Q: What does HSE06-D3//r2SCAN+rVV10 give for the CF3COOH/Si(100) adsorption system, bare p(2×2) substrate with buckled dimers (coverage 0.85 per nm², reacted: split into C2O2F3 (on Si) and H (on Si), 1 O-H bond opened) (remark: the same calculation in r2SCAN+rVV10 missed its lab check; other products may be lower)?
A: The adsorption energy with surface reaction, referenced to the gas-phase molecule (exothermic negative) is -2.64 eV.